Computed values

We ran HSE06 + one-dimensional multiphonon theory on B on Ge's site next to N on Ge's site in diamond-cubic Ge (Fd-3m) (net spin 0 μB at charge 0 and 1 μB at charge -1) (remark: the pair isn't bound at some charges; from an extrapolated curve; other routes probably dominate; such values missed their lab check badly, and real capture can be far faster) and found that its direct NMP hole capture cross section, 150 K, charge state -1 is 1.3e-23 cm², its direct NMP hole capture cross section, 450 K, charge state -1 is 3.5e-19 cm², its nonradiative hole capture coefficient at room temperature, direct multiphonon emission, for a centre initially in charge state -1 is 1.4e-13 cm³/s and its activation energy of the hole capture cross section near 300 K for charge state -1 is 0.25 eV.
When the Ge_Al–Ge_Al complex in alpha-Al2O3 (charge +1, spin 1/2, about C3 symmetry, nucleus: Al with 6 O at 1.83 to 2.00 Å, 3.4 Å from the atom with the most spin, mean of 3 alike) is calculated with DD-PBE0 on HSE06 geometries (remark: this charge is never the stable one), the integrated spin magnetization in the atom's Voronoi volume is 0.002 electrons.
We ran r2SCAN on the bound F–vacancy pair, with the vacancy on the Mo site, in MoP (P-6m2) (F coordinated by 2 Mo and 4 P, vacancy formation energy included, F referenced to F2 gas and removed Mo to elemental Mo) (remark: not checked against measurements) and found that its solution energy E_sol excluding zero-point energy is 0.92 eV and its E_sol (with ZPE) is 0.95 eV.
When layered hexagonal phase of ZnO with titanium on 4.17% of the cation sites and a compensating cation-vacancy concentration of 4.17% of those sites, constrained to stay flat (fully relaxed, single Zn44Ti2O48 SQS) is calculated with r2SCAN+rVV10 (remark: not checked against measurements), the ΔE relative to wurtzite is 68.2 meV per formula unit.
When fcc Cu Σ7 (111) twist boundary with Ta (substitutional (Cu replaced), solute loading 0.86 atoms per nm²) is calculated with LAK + Landauer transport (remark: the same calculation in r2SCAN missed its lab check on pure metals' clean boundaries; the solute changed the boundary's structure; may not be converged), the excess specific resistance relative to the clean boundary is 0.115 fΩ m², the area-specific resistance is 0.220 fΩ m², the mean electron reflectance is 19.7 % and the Landauer conductance divided by cross-sectional area is 0.8961 ×10¹⁵ S/m².
When the reaction AlH(CH3)2Cl* + NiCl* → Al(CH3)2Cl* + NiHCl* on the Al-terminated NiAl(100) surface is calculated with optB88-vdW//rev-vdW-DF2 (remark: the same calculation in rev-vdW-DF2 missed its lab check; a bond is so stretched that an adsorbate may be little more than its pieces; further bonds break past the saddle), the reaction barrier referenced to the separately adsorbed reactants is 0.72 eV.
When the etch step *OH + *OH → *O + H2O(g) (H2O forming from OH and a neighbouring OH; once the site has reacted with 2 HF) on uncovered monoclinic HfO2 (-111) (surface unit cell of 1.31 nm²) is calculated with rev-vdW-DF2//r2SCAN+rVV10 (remark: not checked against measurements; other bonds change too; the initial surface may have a lower form; the reference surface relaxed to a lower form), the reaction energy including product desorption is 2.82 eV and the reaction energy to separated products at the most favourable site found is 1.35 eV.
We ran RPBE-D3//r2SCAN+rVV10 on GaMe3 adsorbed on hydroxylated MgO(111), with 13.1 bridging OH per nm² (associative (non-dissociative) adsorption at 1.09 nm⁻²) (remark: not checked against measurements) and found that its adsorption energy, negative when adsorption is favourable is -1.11 eV.
We ran r2SCAN on an In atom (bonded to 6 O; 3.26 Å from the defect) at an O vacancy holding one H (charge -1; as H on metal; the missing O was bonded to 1 In and 2 Ga; nearest metals Ga at 1.9 Å, Ga at 2.0 Å, In at 2.3 Å, In at 3.0 Å and Zn at 3.5 Å) in amorphous In-Ga-Zn-O (In:Ga:Zn = 2:1:1) (remark: such values missed their lab check, which had only other elements; a learned potential made the glass; it may ionize in a larger cell; metals trap two of the electrons, and in HSE06 such forms are almost never as stable as charge +1) and found that its ¹¹⁵In quadrupole coupling C_Q (eQV_zz/h) is -172 MHz and its quadrupole asymmetry parameter η is 0.54.
We ran LAK on r2SCAN geometries on an O atom (neighbours Ga at 1.91 Å (which has 5 O), Ga at 1.92 Å (4 O), Zn at 1.97 Å (4 O), Ga at 2.28 Å (5 O); 3.67 Å from the defect) at interstitial H (charge -1; as H on metal; nearest metals Ga at 1.8 Å, Zn at 1.8 Å, Zn at 2.8 Å, In at 2.9 Å and Ga at 3.1 Å) in amorphous In-Ga-Zn-O (In:Ga:Zn = 1:3:2) (remark: such values missed their lab check; a learned potential made the glass; usually not the lowest form at this charge; the sign means little, as η is near 1) and found that its NQCC C_Q for ¹⁷O is 3.30 MHz and its quadrupole asymmetry parameter η is 0.99.
We ran ωB97M-V//r2SCAN+rVV10 on the reaction Cl* + H* → HCl(g) (recombinative desorption) at two bonded surface atoms (C-Cl and C-H) on otherwise H-passivated C(110) diamond surface (surface cell area 1.07 nm²) (remark: r2SCAN+rVV10 missed its lab check on barriers; a higher saddle may lie on the way; the saddle may be that of another motion) and found that its activation energy is 2.58 eV, its backward barrier from the adsorbed products is 0.07 eV and its overall energy barrier including desorption (largest rise from any state to a later one) is 2.71 eV.
When the elementary step H2* → 2 H* on the Si termination of tetragonal WSi2(112) at a precoverage of 9.6 H nm⁻² (1.24 nm² surface supercell) is calculated with r2SCAN+rVV10//rev-vdW-DF2 (remark: not checked against measurements; the layer rearranges into a higher form than its reference, and a lower one may exist), the surface reaction energy ΔE, each adsorbate in its own cell is -0.02 eV.